Computed values

compound & space group & functional & result \\
\hline
SnSiGe2 & Amm2 & MS1 & computed E_gap 0.20 eV \\
orthorhombic AgTa2 & No. 69 & DFT (r2SCAN) & density of states within about 0.2 eV of the Fermi energy 0.629 states/eV per atom; average vF 4.661 10⁵ m/s \\
KScSSe & R3m & SevenNet-l3i5 (machine-learned potential) & arithmetic mean of the Voigt and Reuss shear moduli 26.26 GPa; Young's modulus E in the Hill approximation 66.20 GPa; stiffness matrix element C11 83.28 GPa; stiffness matrix element C12 27.08 GPa; stiffness matrix element C13 27.96 GPa; stiffness matrix element C33 82.01 GPa \\
PbZnTe2 & P3m1 & EV93 & hole effective mass (harmonic mean over directions) 0.525 m_e \\